Calculations on Sc2Zr2FeRuCo2 (I4mm) (under biaxial strain of +2.4% in the (001) plane) with optB88-vdW yield a D(E) averaged from about 0.2 eV below to about 0.2 eV above E_F of 0.432 states/eV per atom, a total energy per atom referenced to zero strain of 17.21 meV/atom and a direction-averaged in-plane stress σ_ip (positive for tension) of 7.101 GPa.
Calculations on Hf3VC2Si2 (P3m1) with HSE06 yield a D(E) averaged from about 0.2 eV below to about 0.2 eV above E_F of 0.253 states/eV per atom, a spin polarization ratio near the Fermi energy of -2.96 % and a maximum atom-resolved spin moment of 1.020 μ_B.
Calculations on Cu6ZnAl (P-6m2) with LDA yield a D(E) averaged from about 0.2 eV below to about 0.2 eV above E_F of 0.319 states/eV per atom.
With PBEsol, we obtain for intermetallic In4LaCd (P4/mmm) a D(E) averaged from about 0.2 eV below to about 0.2 eV above E_F of 0.558 states/eV per atom.
Calculations on intermetallic Ir2RhAl3 (Cmmm) ((001) biaxial strain, ε_∥ = +2%, ε_⊥ = 0) with PBEsol+SOC yield a D(E) averaged from about 0.2 eV below to about 0.2 eV above E_F of 0.382 states/eV per atom.
Calculations on intermetallic CuAuIn (Imma) with BLYP yield a D(E) averaged from about 0.2 eV below to about 0.2 eV above E_F of 0.279 states/eV per atom.
With MN15-L, we obtain for intermetallic BaMgZn2 (Fm-3m) a D(E) averaged from about 0.2 eV below to about 0.2 eV above E_F of 0.664 states/eV per atom and a mean magnitude of the group velocity on the Fermi surface of 3.849 10⁵ m/s.
Calculations on C49 ZrSi2 with WC yield a D(E) averaged from about 0.2 eV below to about 0.2 eV above E_F of 0.232 states/eV per atom.
With AM05, we obtain for intermetallic Nb3Pd2 (I4/mmm) a D(E) averaged from about 0.2 eV below to about 0.2 eV above E_F of 0.762 states/eV per atom.
Calculations on Hf2N (hafnium nitride) (Pnnm) with OFR2 yield a D(E) averaged from about 0.2 eV below to about 0.2 eV above E_F of 0.416 states/eV per atom.
Calculations on intermetallic MgSc2Pd3 (P4/mmm) (under 10 GPa) with r2SCAN+SOC (remark: doubtful) yield a D(E) averaged from about 0.2 eV below to about 0.2 eV above E_F of 0.443 states/eV per atom.
Calculations on V3Se2 (vanadium selenide) (I4/mmm) (constrained to the V3Te2 lattice) with HSE06+D3(BJ) yield a D(E) averaged from about 0.2 eV below to about 0.2 eV above E_F of 0.388 states/eV per atom.